{"formula": "GaAl3O6", "sg": "P-1", "xc": "r2SCAN", "hole effective mass mh* at 30° from [001] [m₀]": 2.5, "hole effective mass mh* at 27° from the (100) normal [m₀]": 3.0, "hole mass mh at 2° off the b-axis [m₀]": 6.5}
{"formula": "LiMoS2", "sg": "P-1", "xc": "r2SCAN", "hole mass mh at 12° off the b-axis [m₀]": 2.5, "hole effective mass at 14 degrees from the direction perpendicular to the ab plane [m₀]": 5.6, "hole effective mass mh* at 7° from the (100) normal [m₀]": 38}
{"formula": "monoclinic K3PmDy2Se6", "sg": "C2/m, #12", "xc": "r2SCAN+rVV10", "hole effective mass along a [m₀]": 0.51, "hole effective mass along the b axis [m₀]": 0.51, "effective hole mass along the ab-plane normal [m₀]": 2.9}
{"formula": "trigonal CsLa(SO4)2", "sg": "P-3, #147", "xc": "r2SCAN", "in-plane (ab) hole effective mass [m₀]": 5.9, "hole eff. mass (c direction) [m₀]": 5.5}
{"formula": "Hg3PI3", "sg": "Pm", "xc": "r2SCAN+rVV10", "hole effective mass along the b axis [m₀]": 0.80, "hole effective mass mh* at 7° from [001] [m₀]": 1.4, "hole effective mass mh* at 7° from the (100) normal [m₀]": 3.8}
{"formula": "lithium niobate-type ZnGeO3", "xc": "r2SCAN", "in-plane (ab) hole effective mass [m₀]": 2.5, "hole eff. mass (c direction) [m₀]": 4.5}
{"formula": "monoclinic LiBH2", "sg": "Cm, #8", "xc": "r2SCAN", "hole effective mass along the b axis [m₀]": 0.21, "valence-band hole effective mass at an angle of 6° to a [m₀]": 4.8, "hole effective mass at 6 degrees from the direction perpendicular to the ab plane [m₀]": 14}
{"formula": "tetragonal Cs3WF8", "sg": "I-42m, #121", "xc": "r2SCAN+U", "in-plane (ab) hole effective mass [m₀]": 26}
{"formula": "trigonal RbNiCrCl6", "sg": "P312, #149", "xc": "r2SCAN+U+rVV10", "in-plane (ab) hole effective mass [m₀]": 12, "hole eff. mass (c direction) [m₀]": 17}
{"formula": "Tl5IF4", "sg": "C2/m", "xc": "r2SCAN+rVV10", "hole effective mass along the b axis [m₀]": 0.36}
{"formula": "monoclinic Cs2HfCl4F2", "sg": "C2/m, #12", "xc": "r2SCAN+rVV10", "hole effective mass along the b axis [m₀]": 1.2, "hole mass mh at 4 degrees from [10−1] [m₀]": 8.3, "hole effective mass at 28 degrees from the direction perpendicular to the ab plane [m₀]": 30}
{"formula": "FrNi(SeO4)2", "sg": "P-1", "xc": "r2SCAN+U", "hole mass mh at 15° off the b-axis [m₀]": 4.7, "hole mass mh at 26 degrees from [10−1] [m₀]": 8.6, "hole mass mh at 20 degrees from [1−11] [m₀]": 31}
{"formula": "monoclinic MgBeSe2", "sg": "Cm, #8", "xc": "r2SCAN", "hole effective mass along the b axis [m₀]": 0.30, "hole effective mass at 30 degrees from the direction perpendicular to the ab plane [m₀]": 1.5, "valence-band hole effective mass at an angle of 30° to a [m₀]": 9.0}
{"formula": "monoclinic NaInI4", "sg": "P2_1/c, #14", "xc": "r2SCAN+rVV10", "hole effective mass along the b axis [m₀]": 1.0, "hole eff. mass (c direction) [m₀]": 6.5, "hole effective mass perpendicular to the bc plane [m₀]": 8.0}
{"formula": "orthorhombic AtCl3", "sg": "Cmc2_1, #36", "xc": "r2SCAN+rVV10", "hole eff. mass (c direction) [m₀]": 0.86, "hole effective mass along a [m₀]": 1.1, "hole effective mass along the b axis [m₀]": 2.1}
{"formula": "triclinic Ba2ZnSc(BO3)3", "sg": "P-1, #2", "xc": "r2SCAN", "hole mass mh at 13 degrees from [01−1] [m₀]": 6.9, "hole effective mass mh* at 27° from the (100) normal [m₀]": 18, "hole mass mh at 8 degrees from [1−1−1] [m₀]": 29}
{"formula": "triclinic C32H36N2", "sg": "P-1, #2", "xc": "r2SCAN+rVV10", "valence-band hole effective mass at an angle of 4° to a [m₀]": 2.2, "effective mass of holes at 15° to the ac-plane normal [m₀]": 28, "hole effective mass at 11 degrees from the direction perpendicular to the ab plane [m₀]": 37}
{"formula": "orthorhombic InGeF5", "sg": "Immm, #71", "xc": "r2SCAN", "hole effective mass along a [m₀]": 0.84, "hole eff. mass (c direction) [m₀]": 1.4, "hole effective mass along the b axis [m₀]": 9.3}
{"formula": "monoclinic Cs3ScCl6", "sg": "C2/c, #15", "xc": "r2SCAN+rVV10", "hole eff. mass (c direction) [m₀]": 3.8, "hole effective mass along the b axis [m₀]": 11}
{"formula": "monoclinic PaTeI2", "sg": "Cm, #8", "xc": "r2SCAN+rVV10", "hole effective mass along the b axis [m₀]": 0.70, "hole effective mass along a [m₀]": 2.3}
{"formula": "orthorhombic NaFeF3", "sg": "Pnma, #62", "xc": "r2SCAN+U", "hole effective mass along the b axis [m₀]": 42}
{"formula": "monoclinic KNp(AsO4)2", "sg": "C2/m, #12", "xc": "r2SCAN", "hole effective mass along the b axis [m₀]": 3.1, "hole effective mass along a [m₀]": 7.0}
{"formula": "hexagonal Nd3WO6(BO3)", "sg": "P6_3, #173", "xc": "r2SCAN", "in-plane (ab) hole effective mass [m₀]": 14, "hole eff. mass (c direction) [m₀]": 2.1}
{"formula": "trigonal RbIrCdH6", "sg": "P312, #149", "xc": "r2SCAN", "in-plane (ab) hole effective mass [m₀]": 1.5, "hole eff. mass (c direction) [m₀]": 5.4}